DFT results

Crystal & Case & Theory & Remark & Result \\
\hline
splitting of CH3CCH2N(CH3)CH3* into N(CH3)2* and CH3CCH2* on the NiAl(100) surface with aluminum as the outermost layer & - & rev-vdW-DF2 & - & d(C–N) at the transition state for the bond being cleaved 2.50 Å; abs(ν_imag) at the TS, rigid slab 159 cm^-1; net atomic Bader charges summed over the adsorbate in the transition state -1.73 e; E_ZPE(TS) − E_ZPE(IS) -0.16 eV \\
Si(110) surface with each topmost Si atom bonded to one H atom & etch step Cl2(g) → Cl (held as an anion, near the surface but with no covalent bond to it) + Cl (on the site's neighbour Si), with the surface's Si-Si parted, and Si-H formed (the first reaction of Cl2 near the Si-Si chain bond of (*Si)(*SiH)2SiH), cell area 1.25 nm² & transition-state theory on HSE06-D3(BJ)//r2SCAN+rVV10 & r2SCAN+rVV10 missed its lab check on barriers; a lower path may exist; another bond may react more easily; the path was followed in a higher electronic state & log10 of the reaction rate per free site in s⁻¹ from the gas phase at 1 Torr and 25 °C -10.5; log10 of the reaction rate per free site in s⁻¹ from the gas phase at 1 Torr and 250 °C -4.5; log10 of the reaction rate per free site in s⁻¹ from the gas phase at 1 Torr and 600 °C -1.1; log10 of the rate constant in s⁻¹ for passage from the adsorbed state through the TS at 25 °C -3.5; log10 of the rate constant in s⁻¹ for passage from the adsorbed state through the TS at 250 °C 3.6 \\
monoclinic (P21/c) ZrO2 with Sr on 3.12% of the cation sites and Nb on 6.25% of the cation sites & stress-free, one quasi-random Zr29Nb2SrO64 cell & hybrid DFT (HSE06) & not checked against measurements & min(apc, bpc, cpc) 5.155 Å; intermediate pseudocubic lattice parameter 5.204 Å; largest of the three pseudocubic cell lengths 5.328 Å \\
cyclic fragment cyclo[CH2CHCHCHCHCH] adsorbed at the Si/Ti-terminated (131) facet of C54-TiSi2, with a < b < c & - & rev-vdW-DF2 & - & total net Bader charge summed over the adsorbate atoms -1.22 e; work function change upon adsorption at one adsorbate per 1.11 nm² -0.31 eV; harmonic ν_max of the adsorbate 3090 cm^-1 \\